orthorhombic AlGaCuTa in Pmmm, orthorhombic by N12 (remark: without LO-TO splitting) => ω$_{max}$(Γ) 359 1/cm
hexagonal Zn$_{2}$BeSTe$_{2}$ in P6$_{3}$mc, hexagonal by PBE0 => atomic volume 23.6 Å^3/atom